Within rev-vdW-DF2, the band of the less bonded N-H stretch of hydrogen-bonded NH2 bonded to Ga (3 modes per cell) on GaN(0001), with NH2 on three in four of the top Ga atoms and NH3 on the rest (1.0 nm² cell) (remark: the slab has an unscreened polarization field) is found to have a harmonic freq. (intensity-weighted avg.) of 3378 cm-1.
A surface Co atom (bonded to 9 Co, and to C of the adsorbate; 0.1 Å above the adsorbate-free surface's top heavy atom; one of 6 alike) beside reacted InMe3 (split into CH3In (on Co) and 2 × CH3 (on Co)) on bare Co(0001) slab (coverage 1.19 × 10¹⁴ cm⁻²) was studied in PBEsol ΔSCF on r²SCAN+rVV10 geometries (remark: its lab check passed, but had no case like this; its calibration, in a metal, may not carry over; other products may be lower; about the mean of a spin-split line), where its BE(Co 2p3/2) relative to the Fermi edge with single-line experimental calibration equals 778.21 eV.
the coincidence interface of Al-terminated θ-CuAl2(001) with N-terminated WC-type TaN(0001) (near-coincidence 3:15 cell, rotated through 15°, TaN layer under 0.1% and -3.7% in-plane strain) was studied in r²SCAN+rVV10 (remark: the same calculation in r2SCAN missed its lab check; an idealized interface; the partner is strained, as a thick film wouldn't be; a lower structure may exist; the parted face is only metastable), where its interfacial work of adhesion equals 5.50 J/m2 and its work of separation, with each side retaining its own interfacial atoms equals 6.03 J/m2.
Within HISS, F_O in amorphous In-Ga-Zn-O (In:Ga:Zn = 4:2:3) (O site, d(In–O) = 2.07, 2.10, 2.17 Å in the defect-free cell, EF = E_CBM, chemical potentials from ½F2 and ½O2) (remark: a learned potential made the glass; not checked against measurements; one site in one model; the ion has left its site, so it's more like an interstitial near a neutral vacancy) is found to have a ΔEf (charge -1) of 0.05 eV.